Simulation summary

## the gas-phase reaction AlH2(hmds) → AlH + SiMe3(NHSiMe3), hmds: bis(trimethylsilyl)amido
transition-state theory on r2SCAN-D4//PBE0-D3(BJ) results
remark: not checked against measurements
log10 of the high-pressure rate constant in s⁻¹ (200 °C): -17.1
log10 of the high-pressure rate constant in s⁻¹ (300 °C): -11.7
log10 of the high-pressure rate constant in s⁻¹ (400 °C): -8.0

## a-InGaZnO (In:Ga:Zn = 4:2:3), O atom (bonded to 2 In and 1 Ga at 2.03 to 2.16 Å), defect-free, melt-quenched sample 2
LAK on r2SCAN geometries results
remark: such values missed their lab check; a learned potential made the glass
quadrupole coupling C_Q of ¹⁷O: 3.91 MHz